At the a learned potential (on structures that it relaxed and DFT didn't) level, Li2Sb (P-62m, no. 189) (ion: Li, by: vacancy, directions: 1) shows a Li vacancy migration barrier along the lowest-energy path (machine-learning potential) of 0.21 eV.